formula & space group & system & functional & remark & on-site IFC of Ru (isotropic) [eV/Å²] \\
\hline
3C-SiC & F-43m & Ru on Si's site, neutral & hybrid DFT (HSE06) & from a small supercell, whose images affect the defect strongly & 21.3 \\
zinc-blende GeSi & F-43m & Ru on Ge's site, ordered model, neutral & DFT (r2SCAN) & - & 17.7 \\
BN & F-43m & Ru on B's site, charge +1 & DFT (PBEsol) & from a small supercell, whose images affect the defect strongly & 36.2 \\